isolated Au atom adsorbed at the B-type ledge of Pd(111) (triangular microfacet geometry) by transition-state theory on r2SCAN+rVV10 with PBEsol's prefactor (remark: this method missed its lab check on barriers; the slab's magnetism may be an artefact; only a scale, as the barrier is under 3 kT) => rate constant k(250 °C) per path for terrace hops 9e+10 s⁻¹, rate constant k(400 °C) per path for terrace hops 1.6e+11 s⁻¹
a single Ti adatom at a close-packed step of Ni(100) by transition-state theory on r2SCAN+rVV10 with RPBE's prefactor (remark: this method missed its lab check on barriers) => rate constant k(25 °C) per path for terrace hops 6400 s⁻¹, rate constant k(100 °C) per path for terrace hops 350000 s⁻¹, rate constant k(250 °C) per path for terrace hops 3.4e+07 s⁻¹, rate constant k(400 °C) per path for terrace hops 4.3e+08 s⁻¹
single Pt adatom at a type-A step edge (square microfacet) of Ag(111) by transition-state theory on PBEsol with r2SCAN+rVV10's prefactor (remark: the same calculation in r2SCAN+rVV10 missed its lab check on barriers; the adatom is metastable, as it's lower once it enters or rearranges the surface) => rate constant k(25 °C) per path for terrace hops 4.9e+10 s⁻¹
single Bi adatom at a type-A step edge (square microfacet) of Zn(0001) by transition-state theory on r2SCAN+rVV10 (remark: this method missed its lab check on barriers) => rate constant k(25 °C) per path for terrace hops 2.9e+10 s⁻¹, rate constant k(100 °C) per path for terrace hops 6.2e+10 s⁻¹
isolated Ru atom adsorbed at the B-type ledge of Os(0001) (triangular microfacet geometry) by transition-state theory on PBEsol with r2SCAN+rVV10's prefactor (remark: the same calculation in r2SCAN+rVV10 missed its lab check on barriers; functionals disagree on its spin) => rate constant k(25 °C) per path for terrace hops 4.8 s⁻¹, rate constant k(100 °C) per path for terrace hops 1100 s⁻¹, rate constant k(250 °C) per path for terrace hops 580000 s⁻¹, rate constant k(400 °C) per path for terrace hops 1.8e+07 s⁻¹
a single Mn adatom at a B step (with a triangular microfacet) of Rh(111) by transition-state theory on r2SCAN+rVV10 with PBEsol's prefactor (remark: this method missed its lab check on barriers; the slab's magnetism may be an artefact; only a scale, as the barrier is under 3 kT) => rate constant k(250 °C) per path for terrace hops 1.5e+11 s⁻¹, rate constant k(400 °C) per path for terrace hops 2.8e+11 s⁻¹
isolated Ta atom adsorbed at the B-type ledge of Hf(0001) (triangular microfacet geometry) by transition-state theory on r2SCAN+rVV10 with PBEsol's prefactor (remark: this method missed its lab check on barriers; the adatom is metastable, as it's lower once it enters or rearranges the surface; the slab's magnetism may be an artefact) => rate constant k(25 °C) per path for terrace hops 4.1e+10 s⁻¹
Ti/V(110), single adatom at a close-packed step by transition-state theory on RPBE with PBEsol's prefactor (remark: the same calculation in r2SCAN+rVV10 missed its lab check on barriers) => rate constant k(25 °C) per path for terrace hops 1.2e+11 s⁻¹
single Ir adatom at a type-A step edge (square microfacet) of Pt(111) by transition-state theory on RPBE with PBEsol's prefactor (remark: the same calculation in r2SCAN+rVV10 missed its lab check on barriers; functionals disagree on its spin) => rate constant k(25 °C) per path for terrace hops 5.4e+08 s⁻¹, rate constant k(100 °C) per path for terrace hops 3.1e+09 s⁻¹, rate constant k(250 °C) per path for terrace hops 2.2e+10 s⁻¹, rate constant k(400 °C) per path for terrace hops 6.7e+10 s⁻¹